Crystal & Space group & Method & Remark & Hole mass (harmonic mean over directions) [m_e] \\
\hline
AgAlSiO4 & I-4 & SCAN & doubtful & 4.671 \\